{"formula": "Cs₂PtH₄", "sg": "P4₂/mnm, no. 136", "xc": "HSE06", "electronic permittivity": 2.75, "refractive index": 1.66, "birefringence": 0.015, "reflectance below the gap": 0.061, "electronic polarisability [Å³ per formula unit]": 14.8}
{"formula": "SrZrWO₆", "sg": "P-31c, no. 163", "case": "electrons in the conduction band", "xc": "r2SCAN + spin-orbit coupling", "remark": "The electrons are so heavy that they may hop rather than move in bands, which the calculation assumes", "Seebeck coefficient at 900 K (doping 1e+18 per cm³) [μV/K]": -832, "Seebeck coefficient at 900 K (doping 1e+19 per cm³) [μV/K]": -634, "Seebeck coefficient at 900 K (doping 1e+20 per cm³) [μV/K]": -435, "Seebeck coefficient at 900 K (doping 1e+21 per cm³) [μV/K]": -238}